Calculated properties

amorphous Ga-Zn oxide (Ga:Zn = 1:2), Ga atom (neighbours O at 1.82, 1.83 and 1.84 Å; H at 1.70 Å; nearest metal Zn at 3.03 Å; 1.7 Å from the defect) at an O vacancy holding one H (charge 0; as H on metal; the missing O was bonded to 2 Ga and 1 Zn; nearest metals Zn at 1.6 Å, Ga at 1.9 Å, Ga at 2.1 Å, Zn at 3.1 Å and Zn at 3.5 Å) | DFT (r2SCAN) (remark: not checked against measurements; a learned potential made the glass; this method's Ga and In couplings were 30 to 70% too small in two measured radicals; the isotropic part lacks core polarization; this form is never the stable one in HSE06) | Fermi contact term of the ⁶⁹Ga nucleus: 118 MHz | ⁶⁹Ga principal hyperfine coupling (smallest in magnitude): 110 MHz | ⁶⁹Ga hyperfine coupling A_yy (intermediate-magnitude principal value): 111 MHz | gallium-69 principal hyperfine parameter A of largest magnitude: 134 MHz
glassy Ga2O3, Ga atom (neighbours O at 1.77, 1.81, 1.86 and 1.90 Å; nearest metal Ga at 2.82 Å; 5.41 Å from the defect) at an O vacancy holding one H (charge 0; as H on metal; the missing O was bonded to 3 Ga; nearest metals Ga at 1.5 Å, Ga at 2.0 Å, Ga at 3.0 Å, Ga at 3.2 Å and Ga at 3.3 Å) | DFT (r2SCAN) (remark: not checked against measurements; a learned potential made the glass; this method's Ga and In couplings were 30 to 70% too small in two measured radicals; the isotropic part lacks core polarization; this form is never the stable one in HSE06) | Fermi contact term of the ⁶⁹Ga nucleus: 61.9 MHz | ⁶⁹Ga principal hyperfine coupling (smallest in magnitude): 60.1 MHz | ⁶⁹Ga hyperfine coupling A_yy (intermediate-magnitude principal value): 60.2 MHz | gallium-69 principal hyperfine parameter A of largest magnitude: 65.3 MHz